formula & case & method & remark & atomic s spin population ρs in the PAW sphere [electrons] & p-orbital spin population in the atom's PAW sphere [electrons] & d contribution to the atomic spin moment inside the PAW sphere [electrons] \\
\hline
InGaZnO4 (amorphous, low density, 5.24 g/cm³) & In atom (neighbours O at 2.08, 2.11, 2.14, 2.20 and 2.32 Å; nearest metal Zn at 2.76 Å; 3.59 Å from the defect) at an O vacancy with one H 3.9 Å away (charge 0; as H on metal; the missing O was bonded to 1 In, 2 Ga and 1 Zn; the metals nearest to the vacant site are In at 2.0 Å, Zn at 2.3 Å, Zn at 2.4 Å, In at 2.6 Å and Zn at 3.5 Å) & r²SCAN & a learned potential made the glass; it may ionize in a larger cell; this form is never the stable one in HSE06 & 0.010 & 0.001 & 0.000 \\